Simulation summary

crystal & system & functional & remark & result \\
\hline
amorphous InGaZnO4 with a low mass density of 5.24 g cm⁻³ & O atom (bonded to 1 In, 1 Ga and 1 Zn; 2.85 Å from the defect) at an O vacancy holding one H (charge -1; as H on metal; the missing O was bonded to 1 Ga and 2 Zn; nearest metals Zn at 1.3 Å, Zn at 1.6 Å, Ga at 1.7 Å, In at 3.1 Å and Zn at 3.5 Å) & DFT (r2SCAN) & such values missed their lab check; a learned potential made the glass; metals trap two of the electrons, and in HSE06 such forms are almost never as stable as charge +1 & ¹⁷O quadrupole coupling C_Q (eQV_zz/h) 5.38 MHz; asymmetry parameter of the nuclear quadrupole interaction 0.61 \\
amorphous In-Ga-Zn-O (In:Ga:Zn = 1:1:4) & O atom (bonded to 1 In, 1 Ga and 2 Zn; 3.09 Å from the defect) at an O vacancy (charge 0; the missing O was bonded to 1 In and 3 Zn; nearest metals Zn at 1.5 Å, Zn at 1.7 Å, In at 1.9 Å, Zn at 2.5 Å and Zn at 3.6 Å) & DFT (r2SCAN) & such values missed their lab check; a learned potential made the glass & ¹⁷O quadrupole coupling C_Q (eQV_zz/h) 2.69 MHz; asymmetry parameter of the nuclear quadrupole interaction 0.40 \\
amorphous In-Ga-Zn-O (In:Ga:Zn = 2:2:1) & O atom (bonded to 1 In, 2 Ga and 1 Zn at 1.85 to 2.62 Å), undefected host, quenched structure no. 6 & LAK on r2SCAN geometries & such values missed their lab check; a learned potential made the glass & ¹⁷O quadrupole coupling C_Q (eQV_zz/h) -3.85 MHz \\
a-In2O3 & O atom (bonded to 4 In at 2.22 to 2.38 Å), undefected host, quenched structure no. 1 & HSE06 on r2SCAN geometries & such values missed their lab check; a learned potential made the glass & ¹⁷O quadrupole coupling C_Q (eQV_zz/h) -2.36 MHz \\
amorphous In-Ga-Zn-O (In:Ga:Zn = 1:3:6) & O atom (bonded to 2 Ga and 2 Zn; 2.76 Å from the defect) at an O vacancy holding two H (charge +2; as one H on metal and a hydroxyl; the missing O was bonded to 1 Ga and 3 Zn; nearest metals Ga at 1.7 Å, Zn at 2.0 Å, Zn at 2.1 Å, Zn at 2.4 Å and Ga at 3.3 Å) & LAK on r2SCAN geometries & such values missed their lab check; a learned potential made the glass; includes a lasting rearrangement of the glass; the sign means little, as η is near 1 & ¹⁷O quadrupole coupling C_Q (eQV_zz/h) 2.93 MHz \\
a-InGaO (In:Ga = 1:2) & O atom (bonded to 1 In and 2 Ga; 2.76 Å from the defect) at an O vacancy holding one H (charge +1; as H on metal; the missing O was bonded to 1 In and 3 Ga; nearest metals Ga at 2.1 Å, Ga at 2.1 Å, In at 2.2 Å, Ga at 2.4 Å and Ga at 3.2 Å) & LAK on r2SCAN geometries & such values missed their lab check; a learned potential made the glass & ¹⁷O quadrupole coupling C_Q (eQV_zz/h) 4.86 MHz \\
a-InGaO (In:Ga = 1:5) & O atom (bonded to 1 In and 2 Ga at 1.83 to 2.12 Å), undefected host, quenched structure no. 2 & r2SCAN with semicore states & such values missed their lab check; a learned potential made the glass & ¹⁷O quadrupole coupling C_Q (eQV_zz/h) 6.36 MHz \\
amorphous In-Ga-Zn oxide (In:Ga:Zn = 1:1:2) & O atom (bonded to 2 In and 2 Zn at 2.02 to 2.21 Å), defect-free, quenched sample 6 & LAK on r2SCAN geometries & such values missed their lab check; a learned potential made the glass & ¹⁷O quadrupole coupling C_Q (eQV_zz/h) -3.36 MHz \\
a-InZnO (In:Zn = 1:1) & O atom (bonded to 3 In and 1 Zn at 2.08 to 2.25 Å), undefected host, quenched structure no. 2 & HSE06 on r2SCAN geometries & such values missed their lab check; a learned potential made the glass & ¹⁷O quadrupole coupling C_Q (eQV_zz/h) -3.05 MHz \\
amorphous In-Ga-Zn-O (In:Ga:Zn = 5:1:6) & O atom (bonded to 4 In; 2.27 Å from the defect) at an O vacancy holding one H (charge -1; as H on metal; the missing O was bonded to 4 In; nearest metals In at 1.7 Å, In at 2.2 Å, In at 2.3 Å, In at 2.6 Å and In at 3.7 Å) & LAK on r2SCAN geometries & such values missed their lab check; a learned potential made the glass; it may ionize in a larger cell; metals trap two of the electrons, and in HSE06 such forms are almost never as stable as charge +1 & ¹⁷O quadrupole coupling C_Q (eQV_zz/h) -1.93 MHz \\
a-InGaO (In:Ga = 2:1) & O atom (bonded to 1 In and 2 Ga; 3.28 Å from the defect) at an O vacancy holding two H (charge +2; as one H on metal and a hydroxyl; the missing O was bonded to 3 In and 1 Ga; nearest metals In at 2.1 Å, Ga at 2.1 Å, In at 2.4 Å, In at 2.6 Å and In at 3.3 Å) & LAK on r2SCAN geometries & such values missed their lab check; a learned potential made the glass & ¹⁷O quadrupole coupling C_Q (eQV_zz/h) 5.70 MHz \\
amorphous In-Ga-Zn oxide (In:Ga:Zn = 2:3:1) & O atom (bonded to 2 Ga and 1 Zn at 1.84 to 1.92 Å), defect-free, quenched sample 2 & r2SCAN with semicore states & such values missed their lab check; a learned potential made the glass & ¹⁷O quadrupole coupling C_Q (eQV_zz/h) 5.09 MHz \\
a-Ga2O3 & O atom (bonded to 3 Ga; 3.50 Å from the defect) at interstitial H (charge -1; as a hydroxyl; nearest metals Ga at 2.0 Å, Ga at 2.5 Å, Ga at 2.5 Å, Ga at 3.1 Å and Ga at 3.7 Å) & HSE06 on r2SCAN geometries & such values missed their lab check; a learned potential made the glass; metals trap two of the electrons, and in HSE06 such forms are almost never as stable as charge +1 & ¹⁷O quadrupole coupling C_Q (eQV_zz/h) 5.37 MHz \\
amorphous In-Ga oxide (In:Ga = 1:1) & O atom (neighbours Ga at 1.90 Å (which has 4 O), Ga at 2.01 Å (5 O), Ga at 2.08 Å (6 O), In at 2.25 Å (6 O); 3.87 Å from the defect) at interstitial H (charge -1; as H on metal; nearest metals In at 1.9 Å, In at 2.3 Å, In at 2.7 Å, In at 3.2 Å and Ga at 3.4 Å) & HSE06 on r2SCAN geometries & such values missed their lab check; a learned potential made the glass; usually not the lowest form at this charge; the sign means little, as η is near 1 & ¹⁷O quadrupole coupling C_Q (eQV_zz/h) 2.81 MHz; asymmetry parameter of the nuclear quadrupole interaction 0.93 \\
amorphous In-Ga oxide (In:Ga = 3:1) & O atom (bonded to 4 In at 2.09 to 2.25 Å), defect-free, quenched sample 4 & r2SCAN with semicore states & such values missed their lab check; a learned potential made the glass & ¹⁷O quadrupole coupling C_Q (eQV_zz/h) -3.14 MHz \\
amorphous In-Ga-Zn oxide (In:Ga:Zn = 3:1:2) & O atom (bonded to 2 In and 2 Zn; 2.98 Å from the defect) at interstitial H (charge -1; as a hydroxyl; nearest metals Ga at 2.3 Å, In at 2.7 Å, In at 2.7 Å, Zn at 3.1 Å and In at 3.2 Å) & HSE06 on r2SCAN geometries & such values missed their lab check; a learned potential made the glass; metals trap two of the electrons, and in HSE06 such forms are almost never as stable as charge +1; includes a lasting rearrangement of the glass & ¹⁷O quadrupole coupling C_Q (eQV_zz/h) 3.30 MHz \\
amorphous In-Ga-Zn oxide (In:Ga:Zn = 10:1:1) & O atom (bonded to 3 In and 1 Ga; 3.76 Å from the defect) at an O vacancy (charge +2; the missing O was bonded to 3 In and 1 Zn; nearest metals Zn at 2.1 Å, In at 2.2 Å, In at 2.3 Å, In at 2.3 Å and Ga at 3.4 Å) & LAK on r2SCAN geometries & such values missed their lab check; a learned potential made the glass & ¹⁷O quadrupole coupling C_Q (eQV_zz/h) -1.24 MHz \\
amorphous In-Ga-Zn-O (In:Ga:Zn = 3:1:1) & O atom (bonded to 1 In, 1 Ga and 1 Zn; 3.39 Å from the defect) at an O vacancy (charge +2; the missing O was bonded to 1 In and 3 Zn; nearest metals Zn at 2.2 Å, Zn at 2.6 Å, In at 2.7 Å, Zn at 2.7 Å and Zn at 3.3 Å) & LAK on r2SCAN geometries & such values missed their lab check; a learned potential made the glass & ¹⁷O quadrupole coupling C_Q (eQV_zz/h) 4.60 MHz \\
a-InZnO (In:Zn = 5:1) & O atom (bonded to 4 In; 2.39 Å from the defect) at an O vacancy holding one H (charge +1; as H on metal; the missing O was bonded to 4 In; nearest metals In at 2.2 Å, In at 2.3 Å, In at 2.5 Å, In at 2.7 Å and Zn at 2.9 Å) & DFT (r2SCAN) & such values missed their lab check; a learned potential made the glass & ¹⁷O quadrupole coupling C_Q (eQV_zz/h) 2.43 MHz; asymmetry parameter of the nuclear quadrupole interaction 0.41 \\
a-InZnO (In:Zn = 1:5) & O atom (bonded to 1 In and 3 Zn; 3.31 Å from the defect) at an O vacancy holding one H (charge +1; as H on metal; the missing O was bonded to 1 In and 4 Zn; nearest metals Zn at 1.8 Å, Zn at 2.2 Å, In at 2.2 Å, Zn at 2.6 Å and Zn at 2.7 Å) & LAK on r2SCAN geometries & such values missed their lab check; a learned potential made the glass; the sign means little, as η is near 1 & ¹⁷O quadrupole coupling C_Q (eQV_zz/h) -1.78 MHz \\
a-GaZnO (Ga:Zn = 5:1) & O atom (bonded to 2 Ga and 1 Zn; 3.10 Å from the defect) at an O vacancy holding one H (charge -1; as H on metal; the missing O was bonded to 2 Ga and 2 Zn; nearest metals Ga at 1.4 Å, Ga at 1.7 Å, Ga at 2.1 Å, Ga at 3.0 Å and Ga at 3.6 Å) & LAK on r2SCAN geometries & such values missed their lab check; a learned potential made the glass; metals trap two of the electrons, and in HSE06 such forms are almost never as stable as charge +1 & ¹⁷O quadrupole coupling C_Q (eQV_zz/h) 5.64 MHz \\
a-GaZnO (Ga:Zn = 1:1) & O atom (bonded to 2 Ga and 2 Zn; 3.93 Å from the defect) at interstitial H (charge -1; as a hydroxyl; nearest metals Zn at 2.5 Å, Ga at 2.6 Å, Zn at 2.6 Å, Zn at 2.6 Å and Zn at 2.6 Å) & LAK on r2SCAN geometries & such values missed their lab check; a learned potential made the glass; it may ionize in a larger cell; metals trap two of the electrons, and in HSE06 such forms are almost never as stable as charge +1; includes a lasting rearrangement of the glass & ¹⁷O quadrupole coupling C_Q (eQV_zz/h) 3.04 MHz \\
amorphous In-Ga-Zn-O (In:Ga:Zn = 1:3:2) & O atom (bonded to 3 Ga at 1.83 to 1.96 Å), undefected host, quenched structure no. 1 & HSE06 on r2SCAN geometries & such values missed their lab check; a learned potential made the glass & ¹⁷O quadrupole coupling C_Q (eQV_zz/h) 4.64 MHz \\
amorphous Ga-Zn oxide (Ga:Zn = 1:5) & O atom (bonded to 1 Ga and 3 Zn; 3.68 Å from the defect) at interstitial H (charge -1; as a hydroxyl; nearest metals Zn at 2.4 Å, Zn at 2.4 Å, Zn at 2.4 Å, Ga at 2.9 Å and Zn at 2.9 Å) & DFT (r2SCAN) & such values missed their lab check; a learned potential made the glass; metals trap two of the electrons, and in HSE06 such forms are almost never as stable as charge +1 & ¹⁷O quadrupole coupling C_Q (eQV_zz/h) 3.36 MHz; asymmetry parameter of the nuclear quadrupole interaction 0.76 \\